When the K_Ba defect in Ba2GaSr [P4/mmm, tetragonal] (1/16 substitution) is calculated with r2SCAN+SOC (remark: doubtful: it includes the strain energy of another functional's geometry), the substitution energy is 0.8 eV. When the Nb_Si defect (site 1 of 2) in SiO2 (silica) [C2/c, monoclinic] (1/18 substitution) is calculated with hybrid DFT (HSE06), the substitution energy is 2.5 eV. We ran hybrid DFT (HSE06) on the Ru_Ir defect in IrMgNbNi [F-43m, cubic] (1/8 substitution) and found that its substitution energy is 0.7 eV. When the Ag_Cu defect (site 3 of 3) in Cu2NiZn3 [P-3m1, trigonal] (1/12 substitution) is calculated with optB86b-vdW (remark: doubtful: it includes the strain energy of another functional's geometry), the substitution energy is 0.3 eV. When the Pt_Ru defect in Rh2RuTa [P4/mmm, tetragonal] (1/8 substitution) is calculated with DFT (LDA) (remark: doubtful: it includes the strain energy of another functional's geometry), the substitution energy is -1.1 eV. When the Y_Au defect (next to 10 Au and 2 Sn) in Au5Sn [R32, rhombohedral] (1/20 substitution) is calculated with DFT-PBEsol (remark: doubtful), the substitution energy is -2.2 eV. We ran OFR2 on Hf substituting for Y (site 3 of 3) in Y5ScN6 [C2/m] (1 in 15) (remark: doubtful: it includes the strain energy of another functional's geometry) and found that its substitution energy is -0.9 eV. We ran hybrid DFT (HSE06) on the C_N defect (site 1 of 4) in Al2AsInN2 [Cm, monoclinic] (1/12 substitution) and found that its substitution energy is 2.3 eV. When the Cd_Si defect (site 3 of 3) in 6H-silicon carbide [P63mc, hexagonal] (1/24 substitution) is calculated with DFT-PBEsol, the substitution energy is 5.7 eV. When the C_N defect (site 3 of 5) in AlAs3Ga7N5 [P1, triclinic] (1/10 substitution) is calculated with PET-OMAD-S (machine-learned potential), the substitution energy is 1.4 eV. We ran hybrid DFT (HSE06) on Zr substituting for Ti (site 3 of 4) in WTi2C2Si [P3m1] (1 in 16) (remark: doubtful: the cells may differ in a second way, such as a distortion that only some of them made, so their differences needn't come from the stated change) and found that its substitution energy is 0.3 eV. When the Ti_In defect (site 2 of 5) in As2GaIn5Sb4 [Cm, monoclinic] (1/15 substitution) is calculated with vdW-DF (remark: doubtful: it includes the strain energy of another functional's geometry), the substitution energy is 0.4 eV. We ran SevenNet-0 (machine-learned potential) on the C_N defect (site 4 of 5) in AlGaN5Sc3 [R3m, rhombohedral] (1/20 substitution) and found that its substitution energy is 2.8 eV. When the I_Te defect (next to 1 Ca and 5 La) in CaLa4Te5 [I4/m, tetragonal] (1/15 substitution) is calculated with PET-OMAD-S (machine-learned potential), the substitution energy is 0.6 eV. When the Ta_Nb defect in L12 NbRu3 (1/8 substitution) is calculated with r2SCAN+SOC (remark: doubtful: it includes the strain energy of another functional's geometry), the substitution energy is -0.2 eV. We ran rev-vdW-DF2 on the As_Se defect (site 2 of 4) in HfSe8Sn2Zr [P-3m1, trigonal] (1/24 substitution) (remark: doubtful) and found that its substitution energy is 1.5 eV. We ran AM05 on the C_B defect in B2Pt3 [R-3c, rhombohedral] (1/16 substitution) (remark: doubtful: it includes the strain energy of another functional's geometry) and found that its substitution energy is 3.0 eV. We ran r2SCAN+rVV10 on the Bi_W defect (site 1 of 2) in MoNbS8W2 [P1, triclinic] (1/6 substitution) and found that its substitution energy is 4.9 eV. When the Si_Ga defect (4-fold site) in Ga2Rh2Sr [Cmme, orthorhombic] (1/12 substitution) is calculated with DFT-PBEsol, the substitution energy is -0.4 eV. We ran r2SCAN+rVV10 on the Fe_Se defect (site 2 of 2) in β-selenium dioxide (1/8 substitution) and found that its substitution energy is -0.4 eV. We ran r2SCAN+rVV10 on Pb substituting for Zn (site 1 of 2) in β-ZnP2 [P21/c] (1 in 16) and found that its substitution energy is 3.0 eV. We ran DFT-PBEsol on the Ag_In defect in rock-salt indium phosphide (1/16 substitution) and found that its substitution energy is 0.8 eV. When the Cd_Pd defect (next to 7 Ge and 1 Pd) in Ge4Pd3 [R-3m, rhombohedral] (1/12 substitution) is calculated with r2SCAN+rVV10, the substitution energy is 1.7 eV. When the Cl_O defect in GaLa3O [Pm-3m, cubic] (1/8 substitution) is calculated with DFT (r2SCAN) (remark: doubtful), the substitution energy is 4.3 eV.